First-principles data

r2SCAN gives cubic BN (F-43m) with a 1.56% C fraction on the N sublattice (1.3×10²¹ cm⁻³) (periodic doping, neutral charge state, lattice vectors held at pristine r2SCAN values, 3m symmetry at the dopant, SOC off) (remark: not checked against measurements; another form is close in energy, and other methods may prefer it) a magnetic moment per dopant atom of 1 μB, a magnetisation projected onto the C atom of 0.23 μB and a magnetic moment on the atoms neighboring C of 0.10 μB.

HSE06 on r2SCAN+rVV10 geometries gives CaTiO3 perovskite (2 Na_Ca + 1 O vacancy per 8 f.u.) (lowest-energy configuration found, zero stress, space group P1) (remark: not checked against measurements) a calculated E_g of 3.93 eV.

r2SCAN+rVV10 gives a gain peak (mostly the antisymmetric deformation of CH3 bonded to Si) in the infrared difference spectrum (after less before, reacting groups only, field normal to the surface, 20 cm-1 line width) of the step Si-H* + SiMe3(NMe2) → Si-SiMe3* + HNMe2 on 4H-SiC(0001) with 1 ML of H atop the surface Si atoms (cell area 1.0 nm²) (remark: not checked against measurements; the product may have lower forms) an IR band strength gained per cell, quoted for a single line with the same peak height of 4.5 km/mol.

HSE06 ΔSCF on r2SCAN geometries predicts that a Ga atom (with a share of the trapped electrons; neighbours O at 1.93, 1.93 and 1.96 Å; nearest metal Zn at 2.38 Å; 4.32 Å from the defect) at interstitial H (charge -1; as a hydroxyl; nearest metals Ga at 2.3 Å, Zn at 2.4 Å, Zn at 2.6 Å, Zn at 2.7 Å and Zn at 2.9 Å) in amorphous gallium zinc oxide with an atomic Ga:Zn ratio of 1:1 (remark: not checked against measurements; a learned potential made the glass; metals trap two of the electrons; without the cell's charged background, about 0.2 eV higher per unit of positive charge) has a gallium 2p core-level binding energy minus its mean value in the film without defects of -0.57 eV.

r2SCAN+rVV10 gives the tetragonal polymorph of ZrO2 (P42/nmc) with 3.12% of its cation sites taken by Ge and 3.12% by Sn (fully relaxed Zr30GeSnO64 supercell, one special quasi-random structure) an average effective coordination number of O of 3.1 and an average first-shell bond length of O of 2.125 Å.

r2SCAN predicts that an In atom (bonded to 5 O at 2.08 to 2.21 Å) in In2O3 with an amorphous structure (quenched structure 6, no defects) (remark: such values missed their lab check, which had only other elements; a learned potential made the glass; the sign means little, as η is near 1) has a ¹¹⁵In C_Q of 106 MHz and a η (EFG) of 0.97.

r2SCAN+rVV10 gives a bilayer of WSiGeN4 (N-Ge-N-W-N-Si-N from the bottom) on MoSi2N4 sliding from AbBcBbA BcCaCcB to AbBcBbA CaAbAaC stacking (sites labeled bottom to top, uppercase for anions and lowercase for cations, strained to the same lattice parameter) (remark: not checked against measurements) an interlayer binding energy (in AbBcBbA BcCaCcB stacking) of 27.31 meV/Å², a sliding barrier (out of AbBcBbA BcCaCcB stacking) of 15.87 meV per unit cell, a sliding barrier per area (out of AbBcBbA BcCaCcB stacking) of 2.154 meV/Å², a sliding barrier (out of AbBcBbA CaAbAaC stacking) of 11.82 meV per unit cell and a peak interlayer shear stress (out of AbBcBbA BcCaCcB stacking) of 613 MPa.

ωB97M-V/C-PCM//B3LYP-D4 gives NH4⁺-assisted Si–Ge cleavage by aqueous HF2⁻ in the SiH3-GeH3 model of SiGe (reactants plus 3 explicit H2O, preformed etchant complex conc. 1 M, associative mechanism) (remark: this method missed its lab check; rough, as its top isn't a saddle; ωB97M-V's barriers for Ge and SiGe are far above those from measured etch rates) a Gibbs free energy barrier at 25 °C (largest rise from the reactants or any preceding minimum) of 83.7 kJ/mol and a log₁₀(k_TST/s⁻¹) per bond (25 °C, [preassociated etchant] = 1 M) of -1.9.

HISS gives interstitial C close to the interface of a nitrided SiO2 layer on 4H-SiC(11-20) (0.9 Å into the 4H-SiC from interface 2, bonded to 1 O at charge +2, bonded to 1 N + 3 Si at charge -2) (remark: one site in one model; the same calculation in HSE06 missed its lab check) a disproportionation energy U_eff for 2 D^q → D^(q+1) + D^(q−1), q = 0 of 1.92 eV.

RPBE//r2SCAN+rVV10 gives the removal of one surface atom as ZrI4(g) on initially clean ZrN(100) after adsorption of 4.8 I atoms per nm² (0.84 nm² surface cell) (remark: not checked against measurements; an upper bound) an energy required for removal at the least strongly held site found, any ligands being taken from the surface of 4.39 eV.

r2SCAN on HSE06 geometries predicts that the C–vacancy complex (C_N–V_B) in zincblende boron nitride (q = 0, S = 1, approx. C3v) (remark: such values missed their lab check; not corrected for spin contamination) has an electron spin dipole-dipole part of the fine-structure parameter D of 4788 MHz and a magnitude of the transverse zero-field splitting from dipolar spin-spin coupling alone of 0.00 MHz.

LAK on r2SCAN geometries gives an O atom (bonded to 3 In; 3.38 Å from the defect) at an O vacancy (charge +2; the missing O was bonded to 3 In; nearest metals In at 2.0 Å, In at 2.5 Å, In at 3.4 Å, In at 3.5 Å and In at 3.7 Å) in amorphous indium zinc oxide with an atomic In:Zn ratio of 2:1 (remark: such values missed their lab check; a learned potential made the glass) a ¹⁷O quadrupolar coupling constant C_Q of 3.90 MHz.